compound; system; functional; Bader charge of Nb [e]; Hirshfeld spin population of Nb, N↑ − N↓ [μ_B]; total spin magnetic moment [μ_B]; nearest-neighbour Nb–S distance [Å]; nearest-neighbour Nb–W distance [Å]
single Nb atom on free-standing monolayer 1H-WS2 with a V_WS6 vacancy complex (one W and its six S neighbours missing); at its adsorption site; r2SCAN+rVV10; 1.05; 0.07; 1; 2.44; 2.89